Calculations on Nb5MoSn2 (space group P-4m2) (-3% biaxial strain in the (001) plane, other dimensions held) with DFT-PBEsol yield a density of states within about 0.2 eV of the Fermi level of 0.906 states/eV per atom, an energy relative to the unstrained cell of 49.66 meV/atom and a mean in-plane stress, positive in tension of -15.62 GPa. Calculations on tetragonal CoCuPt4Ru2 (space group P4/mmm) with DFT-PBEsol yield a density of states within about 0.2 eV of the Fermi level of 1.168 states/eV per atom, a spin polarisation near the Fermi level of -6.87 %, a largest spin moment on one atom of 1.819 μB, an orbital moment of the most magnetic element of 0.040 μB, a shear modulus (Hill average) of 118.0 GPa and a Young's modulus (Hill average) of 308.6 GPa.